Computed values

tau-manganese aluminum (P4/mmm), Al 2p3/2 XPS peak / hybrid DFT (HSE06) / binding energy from the Fermi level 72.26 eV
C49 hafnium disilicide, Hf 4f XPS peak, reference: hafnium, in space group 194 / DFT (r2SCAN) / binding energy from the Fermi level 14.47 eV / binding energy shift 0.27 eV / initial state part of the shift 0.08 eV / screening part of the shift 0.19 eV
WC-type molybdenum monophosphide, P 2p XPS peak, reference: CoP, in space group 62 / DFT (r2SCAN) / binding energy from the Fermi level 128.98 eV / binding energy shift -0.52 eV / initial state part of the shift -0.74 eV / screening part of the shift 0.22 eV
tetragonal Al₄Ta₂Sc (I4/mmm), Al 2p3/2 XPS peak / hybrid DFT (HSE06) / binding energy from the Fermi level 72.09 eV